## V12CuGe3 in Pmmm, #47, neutral vacancy on the vanadium sublattice (site 1 of 5), relative to the pure elements, supercell of 32 atoms
r²SCAN results
formation energy: 2.0 eV

## GaAl2As3 in Cmc21, #36, neutral vacancy on the As sublattice (next to 3 Al and 1 Ga), relative to the pure elements, supercell of 72 atoms
r²SCAN results
remark: doubtful
formation energy: 4.3 eV

## ordered Cs0.5Rb0.5NaSe in P4mm, #99, neutral interstitial Na, relative to the pure elements, supercell of 24 atoms
SCAN results
remark: doubtful: it includes the strain energy of another functional's geometry
formation energy: 2.1 eV

## NbPtS3Se in Pm, #6, neutral vacancy on the Pt sublattice, relative to the pure elements, supercell of 24 atoms
SCAN+rVV10 results
remark: doubtful: it includes the strain energy of another functional's geometry
formation energy: 0.5 eV

## Hf3Pd4Bi2Sb2 in Fmm2, #42, neutral interstitial Hf, relative to the pure elements, supercell of 33 atoms
r²SCAN results
formation energy: 1.0 eV

## Y3Sc2 in R-3m, #166, neutral vacancy on the Y sublattice (next to 3 Sc and 9 Y), supercell of 35 atoms, under yttrium-rich conditions
r2SCAN+SOC results
remark: doubtful: it includes the strain energy of another functional's geometry
formation energy: 1.8 eV

## Sr2InRh3Sn4 in P-4m2, #115, neutral vacancy on the Sn sublattice (site 2 of 3), relative to the pure elements, supercell of 30 atoms
SevenNet-l3i5 (machine-learned potential) results
formation energy: 2.4 eV

## Rb2ZnGe in Cmcm, neutral Zn vacancy, 32-atom cell, from the pure elements
WC results
remark: doubtful: it includes the strain energy of another functional's geometry
formation energy: 1.3 eV

## Rb2ThCl2I4 in C2/m, #12, neutral vacancy on the Th sublattice, relative to the pure elements, supercell of 36 atoms
HSE06 results
formation energy: 10.0 eV

## KLi2F3 in I4/mmm, #139, neutral vacancy on the F sublattice (4-fold site), relative to the pure elements, supercell of 54 atoms
SevenNet-l3i5 (machine-learned potential) results
formation energy: 4.6 eV

## TaPd9Ga2 in P4/mmm, #123, neutral vacancy on the Pd sublattice (site 4 of 4), relative to the pure elements, supercell of 48 atoms
r2SCAN+SOC results
remark: doubtful: it includes the strain energy of another functional's geometry
formation energy: 1.7 eV

## ordered Hf0.5Zr0.5AsS in C2, #5, neutral H interstitial, relative to the pure elements, supercell of 30 atoms
optB88-vdW results
remark: doubtful: it includes the strain energy of another functional's geometry
formation energy: 0.8 eV

## SrPd2ZnGa in I-4m2, neutral Sr vacancy, 25-atom cell, from the pure elements
PBEsol results
formation energy: 3.6 eV

## IrPt7 in Fm-3m, #225, neutral Ir-on-Pt antisite defect (next to 2 Ir and 10 Pt), supercell of 32 atoms, under platinum-rich conditions
optB88-vdW results
remark: doubtful: it includes the strain energy of another functional's geometry
formation energy: -0.4 eV

## Pd4CuAl3 in P4/mmm, neutral Al vacancy (14-fold site), 32-atom cell, from the pure elements
PET-OMat-S (machine-learned potential) results
formation energy: 1.9 eV

## ZrRh3Zn2 in P-3m1, neutral Zn vacancy (site 1 of 3), 36-atom cell, from the pure elements
r²SCAN results
formation energy: 2.7 eV

## ordered Sr0.5Ca1.5Zn in P4mm, #99, neutral vacancy on the Sr sublattice, relative to the pure elements, supercell of 24 atoms
HSE06 results
remark: doubtful: it includes the strain energy of another functional's geometry
formation energy: 1.4 eV

## PdCo2Ta4Se12, neutral Co-on-Se antisite (site 3 of 6) in a sheet, 38-atom cell, from the pure elements
PBEsol results
formation energy: 3.9 eV

## Ti10FeSb5 in C2, #5, neutral vacancy on the Sb sublattice (next to 2 Fe and 8 Ti), relative to the pure elements, supercell of 32 atoms
MACE-MPA-0 (machine-learned potential) results
formation energy: 2.9 eV

## Rb2NaRhBr6 in P-3m1, #164, neutral vacancy on the Rb sublattice, relative to the pure elements, supercell of 30 atoms
SevenNet-0+D3(BJ) (machine-learned potential) results
formation energy: 3.9 eV

## SrCaMgPAs in Cmc21, neutral Sr-on-Ca antisite, 60-atom cell, from the pure elements
MACE-MPA-0 (machine-learned potential) results
formation energy: 0.3 eV

## MgGa2Al2 in I4/mmm, #139, neutral Mg-on-Al antisite defect, relative to the pure elements, supercell of 45 atoms
PBEsol results
formation energy: -0.1 eV

## SrLaRh2N2 in P-4m2, #115, neutral vacancy on the Sr sublattice, relative to the pure elements, supercell of 24 atoms
PBEsol results
remark: doubtful
formation energy: 4.0 eV

## ordered AlP0.5As0.5 in R3m, #160, neutral vacancy on the As sublattice (site 1 of 4), relative to the pure elements, supercell of 48 atoms
PBEsol results
formation energy: 3.7 eV

## MgAgF4 in P21/c, neutral H interstitial, 24-atom cell, from the pure elements
MACE-MPA-0 (machine-learned potential) results
formation energy: -1.7 eV

## TaW5Mo3 in P-1, neutral Mo vacancy (site 3 of 4), 36-atom cell, from the pure elements
PBEsol results
formation energy: 3.9 eV

## InGeGaTe3 in P3m1, neutral Te vacancy (next to 3 Ga and 3 Ge), 24-atom cell, from the pure elements
SevenNet-l3i5 (machine-learned potential) results
formation energy: 1.3 eV

## Ga2SSe2 in Cc, neutral S vacancy, 30-atom cell, from the pure elements
PBEsol results
formation energy: 1.5 eV

## SrZrGeO5 in C2/c, #15, neutral vacancy on the Sr sublattice, relative to the pure elements, supercell of 32 atoms
PBEsol results
formation energy: 10.0 eV

## Zr4NiS8 in C2/m, #12, neutral vacancy on the S sublattice (site 3 of 3), relative to the pure elements, supercell of 26 atoms
r2SCAN+rVV10 results
formation energy: 4.0 eV

## SrCu in Pnma, #62, neutral interstitial Sr, supercell of 32 atoms, under strontium-rich conditions
r²SCAN results
remark: doubtful
formation energy: 2.0 eV

## LaPdAg2In4 in R-3m, #166, neutral vacancy on the In sublattice (4-fold site), relative to the pure elements, supercell of 32 atoms
HSE06 results
remark: doubtful: it includes the strain energy of another functional's geometry
formation energy: 0.9 eV